{"compound": "Ir2RhAl8", "system": "(001) film, about 11 Å thick (on the ordered crystal's own axes), with Ti for the outermost Al", "method": "HSEsol", "remark": "doubtful", "work function φ [eV]": 4.6}